DFT results

At the PBEsol ΔSCF on r²SCAN+rVV10 geometries level, an O atom (in C5H14InO; bonded to H, C and In; accepting an H bond from O, donating an H bond to O) of reacted InMe2(OiPr) (turned into C5H14InO (with H from the slab, on O)) on α-cristobalite SiO2(101) with 4.9 single silanols per nm² (coverage 0.61 per nm²) (remark: not checked against measurements; other products may be lower) shows a core-level O 1s binding-energy shift (relative to O bonded to C and In in gaseous InMe2(OiPr)) of 2.96 eV.

At the r²SCAN level, an O atom (bonded to 1 In and 2 Ga; 2.76 Å from the defect) at interstitial H (charge -1; as H on metal; nearest metals Zn at 1.7 Å, Ga at 1.9 Å, In at 3.0 Å, In at 3.3 Å and Zn at 3.4 Å) in amorphous InGaZnO4 (remark: not checked against measurements; a learned potential made the glass; usually not the lowest form at this charge; without the cell's charged background, about 0.2 eV higher per unit of positive charge; with the core hole its sign may differ) shows an O 1s BE shift (initial state only) vs. mean O BE of the defect-free film of 0.00 eV and an initial-state O 1s core-level binding energy shift relative to the same atom in the defect-free structure of -0.12 eV.